Simulation summary

With GGA-PBEsol, we obtain for the (110) surface of TaIr [P4/mmm] (t_film = 8.1 Å) an E_vac − EF of 4.76 eV.
Calculations on Ag₂Al₂S₃O [C2] with GGA-PBEsol yield a calculated band-gap energy of 1.82 eV.
Calculations on HfSiC₂ [P3m1] with r2SCAN meta-GGA yield a lattice parameter a of 3.301 Å and a lattice constant c of 22.19 Å.
With OFR2, we obtain for Pd on the Pt site (Pd(Pt)) (4-fold site) in Ca₂Pt₃AlSi₄ [C222] (1 out of 9) (remark: doubtful: it includes the strain energy of another functional's geometry) a substitution energy E_sub of 0.38 eV.
Calculations on Fe on the Pt site (Fe(Pt)) in Ti₃Rh₂Pt₂ [C2/m] (1 out of 8) with r2SCAN meta-GGA yield a N(E) within ~0.4 eV of EF of 0.692 states/eV per atom.
Calculations on Sn on the Ga site (Sn(Ga)) in Sr₂GaAl₇ [P-4m2] (1 out of 4) with vdW-DF-cx yield a N(E) within ~0.4 eV of EF of 0.279 states/eV per atom.
With GGA-PBEsol, we obtain for BaInSnH [P3m1] an atomic volume of 25.5 Å³/atom.
With HSE06 hybrid DFT, we obtain for BaAgSbSe3 [P21/m] (remark: doubtful: it includes the strain energy of another functional's geometry) a formation energy per atom of -0.91 eV per atom.